{"formula": "V2O9Se2", "sg": "P21/c", "case": "Si atom occupying a vanadium lattice site, at (0.04, 0.17, 0.43) on a 4e lattice site", "xc": "r²SCAN+rVV10 with HSE06 band edges", "remark": "further charges may be stable", "emission linewidth at room temperature for electron capture by the 0 charge state [eV]": 0.66}
{"formula": "Ti2HfCaO7", "sg": "P-1", "case": "Hf vacancy, Wyckoff 2i, at 0.25 1.0 0.48 in direct coordinates", "xc": "r²SCAN with HSE06 band edges", "emission linewidth at room temperature for electron capture by the 0 charge state [eV]": 0.83}
{"formula": "Zn2SnSiP4", "sg": "I-4", "case": "Si vacancy", "xc": "r²SCAN with HSE06 band edges", "remark": "further charges may be stable", "emission linewidth at room temperature for electron capture by the +1 charge state [eV]": 0.27}
{"formula": "α-AlAsO4", "case": "As-on-Al antisite defect", "xc": "r²SCAN with HSE06 band edges", "remark": "further charges may be stable", "emission linewidth at room temperature for electron capture by the +2 charge state [eV]": 0.80}